Computed values

crystal	case	theory	remark	result
amorphous HfO<sub>2</sub> with 6.7 OH per nm² after RuCp2 chemisorption by O-H* + RuCp2 → O-Ru(C<sub>5</sub>H<sub>5</sub>)* + CpH	H2 adsorbed, 1.19 nm² cell, gas at 10 Pa	transition-state theory on ωB97M-V//r²SCAN+rVV10	not checked against measurements; one patch of a glass that a learned potential made; the reference surface relaxed to a lower form	log10 of the equilibrium fractional coverage by the intact molecule at 250 °C, ignoring reactions -8.6
amorphous WO3 with 4.1 OH per nm² (a model of tungsten's native oxide)	H2 adsorbed on a full inhibitor layer of trimethoxy(propyl)silane (bound by Si(nPr)(OMe)3 + H* → SiC5H13O2* + CH4O; 2.0 per nm²), 1.46 nm² cell, gas at 10 Pa	transition-state theory on optB88-vdW//r²SCAN+rVV10	r2SCAN+rVV10 missed its lab check on layers' densities and losses; one patch of a glass that a learned potential made	log10 of the equilibrium fractional coverage by the intact molecule at 250 °C, ignoring reactions -7.4
hydroxyl-covered hexagonal La<sub>2</sub>O<sub>3</sub>(0001) (OH coverage 10.0 nm⁻²)	bis(ethylcyclopentadienyl)ruthenium adsorbed on a full inhibitor layer of butanethiol (bound by BuSH + OH* → C4H9S* + H2O; 5.8 per nm²), less one molecule per cell,, 1.20 nm² cell, gas at 10 Pa	transition-state theory on rev-vdW-DF2//r²SCAN+rVV10	not checked against measurements; the slab has a lower form; the surface has many forms, and lower ones may exist; with estimated vibrations	log10 of the equilibrium fractional coverage by the intact molecule at 250 °C, ignoring reactions -8.2
bare TiN(100)	MoO2Cl2 adsorbed on a full inhibitor layer of p-toluidine (bound by toluidine → C7H8N* + ½ H2; 5.6 per nm²), less one molecule per cell,, 1.78 nm² cell, gas at 10 Pa	transition-state theory on optB88-vdW//r²SCAN+rVV10	not checked against measurements; it binds more strongly between the inhibitors; with estimated vibrations	log10 of the equilibrium fractional coverage by the intact molecule at 400 °C, ignoring reactions -8.5
clean RuO<sub>2</sub>(110)	HfCl4 adsorbed on a full inhibitor layer of aniline (bound by aniline → C6H6N* + H*; 1.7 per nm²), 1.18 nm² cell, gas at 10 Pa	transition-state theory on optB88-vdW//r²SCAN+rVV10	not checked against measurements; its electronic state is in doubt; r2SCAN+rVV10's magnetism here may be an artefact; with estimated vibrations	log10 of the equilibrium fractional coverage by the intact molecule at 250 °C, ignoring reactions 0.0
bare Mo(110) surface	dicarbonyl(methylcyclopentadienyl)(nitrosyl)molybdenum adsorbed on a full inhibitor layer of aniline (bound by aniline → C6H6N* + ½ H2; 2.6 per nm²), 1.54 nm² cell, gas at 10 Pa	transition-state theory on r²SCAN+rVV10	not checked against measurements; with estimated vibrations	log10 of the equilibrium fractional coverage by the intact molecule at 250 °C, ignoring reactions -7.6
O-precovered Ru(0001) (θ = 0.25 ML, hcp hollows, 2×2 structure)	tetrakis(tert-butoxo)hafnium adsorbed, 1.76 nm² cell, gas at 10 Pa	transition-state theory on rev-vdW-DF2//r²SCAN+rVV10	not checked against measurements; includes a rearrangement of the surface	log10 of the equilibrium fractional coverage by the intact molecule at 250 °C, ignoring reactions -5.8
Si<sub>0.5</sub>Ge<sub>0.5</sub>(100) with Si–Ge dimers each carrying OH on the Si and H on the Ge, the OH alternating sides along the row	MoCl5 adsorbed on a full inhibitor layer of (dimethylamino)trimethylsilane (bound by SiMe3(NMe2) + H* → SiC3H9* + C2H7N; 3.3 per nm²), less one molecule per cell,, 1.22 nm² cell, gas at 10 Pa	transition-state theory on r²SCAN+rVV10	not checked against measurements; an electron may have moved between the precursor and the surface; one random arrangement of the alloy; with estimated vibrations	log10 of the equilibrium fractional coverage by the intact molecule at 400 °C, ignoring reactions -5.0
bare W(110) surface	tetrakis(dimethylamido)hafnium adsorbed on a full inhibitor layer of octylphosphonic acid (bound by OctPO3H2 → PC8H18O3* + ½ H2; 5.4 per nm²), less one molecule per cell,, 1.48 nm² cell, gas at 10 Pa	transition-state theory on optB88-vdW//r²SCAN+rVV10	not checked against measurements; the reference layer relaxed to a lower form; with estimated vibrations	log10 of the equilibrium fractional coverage by the intact molecule at 250 °C, ignoring reactions -9.0
hydroxylated monoclinic ZrO2(-111), with 4.5 bridging OH per nm²	HfCl4 adsorbed on a full inhibitor layer of acetic acid (bound by AcOH + OH* → C2H3O2* + H2O; 4.5 per nm²), less one molecule per cell,, 1.33 nm² cell, gas at 10 Pa	transition-state theory on ωB97M-V//r²SCAN+rVV10	not checked against measurements; with estimated vibrations	log10 of the equilibrium fractional coverage by the intact molecule at 250 °C, ignoring reactions 0.0
bare Cu(111) surface	SiH3(NSi2H6) adsorbed on a full inhibitor layer of butanethiol (bound by BuSH → C4H9S* + ½ H2; 6.1 per nm²), less one molecule per cell,, 1.48 nm² cell, gas at 10 Pa	transition-state theory on r²SCAN+rVV10	not checked against measurements; with estimated vibrations	log10 of the equilibrium fractional coverage by the intact molecule at 250 °C, ignoring reactions -8.3
amorphous Si3N4 with 4.3 NH2 and 4.3 NH per nm²	bis(ethylcyclopentadienyl)ruthenium adsorbed on a full inhibitor layer of 1,2-ethanedithiol (bound by ethanedithiol + NH2* → C2H5S2* + NH3; 3.4 per nm²), less one molecule per cell,, 1.16 nm² cell, gas at 10 Pa	transition-state theory on HSE06-D3(BJ)//r²SCAN+rVV10	not checked against measurements; one patch of a glass that a learned potential made; the reference layer relaxed to a lower form; the slab has a lower form; with estimated vibrations	log10 of the equilibrium fractional coverage by the intact molecule at 250 °C, ignoring reactions -6.2
methylated amorphous SiO2 (a model of SiOCH), with 2.8 Si-CH3 and 1.4 OH per nm², carrying the product of O-H* + CoCp2 → O-Co(C5H5)* + CpH	H2 adsorbed, 1.45 nm² cell, gas at 10 Pa	transition-state theory on r²SCAN+rVV10	not checked against measurements; one patch of a glass that a learned potential made; the precursor's own reaction is doubtful; the slab may have a lower form	log10 of the equilibrium fractional coverage by the intact molecule at 250 °C, ignoring reactions -8.4
Ge(100)-(2×1):H with one H per dimer atom	HfCl4 adsorbed, 1.28 nm² cell, gas at 10 Pa	transition-state theory on optB88-vdW//r²SCAN+rVV10	not checked against measurements	log10 of the equilibrium fractional coverage by the intact molecule at 250 °C, ignoring reactions -7.1
1 ML H(fcc)/Co(0001)	MoCl5 adsorbed, 0.84 nm² cell, gas at 10 Pa	transition-state theory on r²SCAN+rVV10	not checked against measurements; a structure isn't fully relaxed; another reaction may be faster; the adsorbed molecule has a nearly broken bond	log10 of the equilibrium fractional coverage by the intact molecule at 250 °C, ignoring reactions -4.8
model native oxide of Mo: a-MoO<sub>3</sub>, 4.1 OH nm⁻²	MoCl5 adsorbed on a full inhibitor layer of bis(dimethylamino)dimethylsilane (bound by SiMe2(NMe2)2 + H* → SiC4H12N* + C2H7N; 2.0 per nm²), 1.46 nm² cell, gas at 10 Pa	transition-state theory on HSE06-D3(BJ)//r²SCAN+rVV10	not checked against measurements; a structure isn't fully relaxed; one patch of a glass that a learned potential made; with estimated vibrations	log10 of the equilibrium fractional coverage by the intact molecule at 400 °C, ignoring reactions -8.4
bare cubic-phase TaN(100) with a distortion	HfCl4 adsorbed on a full inhibitor layer of 3-hexyne (bound by hexyne → C6H9* + ½ H2; 3.2 per nm²), less one molecule per cell,, 1.54 nm² cell, gas at 10 Pa	transition-state theory on r²SCAN+rVV10	not checked against measurements; it binds more strongly between the inhibitors; its electronic state is in doubt; the ideal slab's distortion is peculiar to this cell; with estimated vibrations	log10 of the equilibrium fractional coverage by the intact molecule at 250 °C, ignoring reactions -3.2
a-TiO<sub>2</sub> slab with 4.1 surface OH per nm²	TiCl4 adsorbed on a full inhibitor layer of (dimethylamino)trimethylsilane (bound by SiMe3(NMe2) + H* → SiC3H9* + C2H7N; 3.4 per nm²), less one molecule per cell,, 1.46 nm² cell, gas at 10 Pa	transition-state theory on ωB97M-V//r²SCAN+rVV10	not checked against measurements; it binds more strongly between the inhibitors; one patch of a glass that a learned potential made; rates may be too high at low temperature; with estimated vibrations	log10 of the equilibrium fractional coverage by the intact molecule at 250 °C, ignoring reactions -2.5